First-principles data

bare α-Al2O3(0001), Si atom (in Cl2HSi; bonded to H and 2 Cl, and to O of the surface) of reacted SiHCl3 (split into Cl2HSi (on Al and O) and Cl (on Al)), coverage 0.73 per nm² by r²SCAN ΔSCF on r²SCAN+rVV10 geometries (remark: not checked against measurements; other products may be lower) → Si 2p3/2 core-level shift relative to Si bonded to H and 3 Cl in gas-phase SiHCl3 -1.07 eV, initial-state part of the Si 2p3/2 shift (relative to Si bonded to H and 3 Cl in gaseous SiHCl3) -0.15 eV, final-state (screening) part of the Si 2p3/2 shift (relative to Si bonded to H and 3 Cl in gaseous SiHCl3) -0.92 eV
bare Ru(0001), Si atom (in C5H16NSi2; bonded to N and 2 C, and to Ru of the surface) of reacted SiMe3(NHSiMe3) (split into C5H16NSi2 (on Ru) and CH3 (on Ru)), coverage 0.99 per nm² by PBEsol ΔSCF on r²SCAN+rVV10 geometries (remark: not checked against measurements; other products may be lower) → core-level Si 2p3/2 binding-energy shift (relative to Si bonded to N and 3 C in gaseous SiMe3(NHSiMe3), after adding the adsorbate-free surface's work function) -0.58 eV
dried amorphous SiO2 surface with strained, exposed Si and a free OH density of 1.4 nm⁻², Si atom (in H5Si2; bonded to 3 H and Si) of reacted Si2H6 (split into H5Si2 (on O) and H (on Si)), coverage 0.69 per nm² by PBEsol ΔSCF on r²SCAN+rVV10 geometries (remark: not checked against measurements; one small patch, and a learned potential made the glass; the surface is metastable, as it has a lower form; other products may be lower) → Si 2p3/2 core-level shift (CLS) from the line of Si with bonds to 3 H and to Si in gas-phase Si2H6 -0.81 eV
(111) face of silicon in which each topmost atom carries one OH, Si atom (in C3H9Si; bonded to 3 C, and to O of the surface) of the adsorbed product of the step O-H* + SiMe3(NMe2) → O-SiMe3* + HNMe2, coverage 0.87 per nm² by PBEsol ΔSCF on r²SCAN+rVV10 geometries (remark: not checked against measurements; an idealized termination; the product may have lower forms) → ΔBE(Si 2p3/2) vs. Si bonded to N and 3 C in Me3SiNMe2(g) -0.60 eV
pristine C54 TiSi2(001), Si atom (in H7NSi3; bonded to 3 H and N, and to Ti of the surface) of reacted trisilylamine (split into H8NSi3 (on Si and Ti) and H (on Si and Ti)), coverage 0.64 per nm² by r²SCAN ΔSCF on r²SCAN+rVV10 geometries (remark: not checked against measurements; the thin slab distorts; the surface is metastable, as it has a lower form; other products may be lower) → Si 2p3/2 binding energy shift relative to Si bonded to 3 H and N in gas-phase SiH3(NSi2H6), with the work function of the adsorbate-free surface added -2.08 eV, initial-state part of the Si 2p3/2 shift (relative to Si bonded to 3 H and N in gaseous SiH3(NSi2H6), after adding the adsorbate-free surface's work function) 0.38 eV, final-state (screening) part of the Si 2p3/2 shift (relative to Si bonded to 3 H and N in gaseous SiH3(NSi2H6), after adding the adsorbate-free surface's work function) -2.46 eV
clean (-111)-oriented monoclinic HfO2 surface, Si atom (in C3H9Si; bonded to 3 C, and to O of the surface) of the adsorbed product of the step SiMe3Cl → SiMe3* + Cl*, coverage 0.76 per nm² by r²SCAN ΔSCF on r²SCAN+rVV10 geometries (remark: not checked against measurements; the product may have lower forms) → Si 2p3/2 binding energy shift relative to Si bonded to 3 C and one Cl in gas-phase SiMe3Cl -1.12 eV, initial-state part of the Si 2p3/2 shift (relative to Si bonded to 3 C and Cl in gaseous SiMe3Cl) -0.12 eV, final-state (screening) part of the Si 2p3/2 shift (relative to Si bonded to 3 C and Cl in gaseous SiMe3Cl) -1.00 eV
NH2/NH-terminated β-Si3N4(0001) with 6.0 NH2 nm⁻² and 6.0 NH nm⁻², Si atom (bonded to 4 Cl, and to N of the surface) of intact adsorbed SiCl4, coverage 0.67 per nm² by PBEsol ΔSCF on r²SCAN+rVV10 geometries (remark: not checked against measurements) → Si 2p3/2 BE shift from Si with 4 bonded Cl neighbors in SiCl4 vapor -2.89 eV
bare NiAl(110) surface, Si atom (bonded to H and Cl, and to 2 Ni of the surface) of intact adsorbed SiH3Cl, coverage 1.08 per nm² by PBEsol ΔSCF on r²SCAN+rVV10 geometries (remark: not checked against measurements; partly dissociated, with a bond stretched by over 18%; at best metastable, as a reacted form is lower) → Si 2p3/2 binding energy shift relative to Si bonded to 3 H and Cl in gas-phase SiH3Cl, with the work function of the adsorbate-free surface added -2.42 eV
adsorbate-free Mo (110) facet, Si atom (in C6H16NSi; bonded to 2 H and N, and to 3 Mo of the surface) of reacted SiH3(NiPr2) (split into C6H16NSi (on Mo) and H (on Mo)), coverage 0.89 per nm² by PBEsol ΔSCF on r²SCAN+rVV10 geometries (remark: not checked against measurements; other products may be lower) → Si 2p3/2 binding energy shift relative to Si bonded to 3 H and N in gas-phase SiH3(NiPr2), with the work function of the adsorbate-free surface added -1.63 eV
Ir(111), with a quarter layer of O in fcc hollows (2×2), Si atom (in C3H9Si; bonded to 3 C, and to O of the surface) of reacted SiHMe3 (split into C3H9Si (on O) and H (on O)), coverage 0.98 per nm² by PBEsol ΔSCF on r²SCAN+rVV10 geometries (remark: not checked against measurements; other products may be lower) → core-level Si 2p3/2 binding-energy shift (relative to Si bonded to H and 3 C in gaseous SiHMe3, after adding the adsorbate-free surface's work function) 0.46 eV
amorphous InGaZnO4 with 6.9 OH per nm², Si atom (in Cl4Si2; bonded to 3 Cl and Si) of the adsorbed product of the step O-H* + O-Si(SiCl3)Cl2* → (O)2Si(SiCl3)Cl* + HCl (earlier: Si2Cl6 binds at O-H and loses Cl as HCl; SiCl3 = trichlorosilyl), coverage 0.86 per nm² by r²SCAN ΔSCF on r²SCAN+rVV10 geometries (remark: not checked against measurements; one small patch, and a learned potential made the glass; the surface is metastable, as it has a lower form; the product may have lower forms) → Si 2p3/2 core-level shift (CLS) from the line of Si with bonds to 3 Cl and to Si in gas-phase Si2Cl6 -1.37 eV, Si 2p3/2 chemical shift in the initial-state approximation, referenced to silicon bonded to 3 Cl and one Si in the free Si2Cl6 molecule -0.55 eV, relaxation contribution to the Si 2p3/2 chemical shift, referenced to silicon bonded to 3 Cl and one Si in the free Si2Cl6 molecule -0.82 eV
bare TiN(100) surface, Si atom (bonded to O and 3 C) of intact adsorbed SiMe3(OMe), coverage 0.86 per nm² by PBEsol ΔSCF on r²SCAN+rVV10 geometries (remark: not checked against measurements; the hole is probably overscreened in this small cell) → core-level Si 2p3/2 binding-energy shift (relative to Si bonded to O and 3 C in gaseous SiMe3(OMe), after adding the adsorbate-free surface's work function) -0.77 eV
bare RuAl(110) surface, Si atom (bonded to 3 H and N) of intact adsorbed SiH3(NEt2), coverage 1.00 per nm² by RPBE ΔSCF on r²SCAN+rVV10 geometries (remark: not checked against measurements; at best metastable, as a reacted form is lower; the hole is probably overscreened in this small cell; a charge-transfer final state, so the main line may lie higher) → core-level Si 2p3/2 binding-energy shift (relative to Si bonded to 3 H and N in gaseous SiH3(NEt2), after adding the adsorbate-free surface's work function) -0.57 eV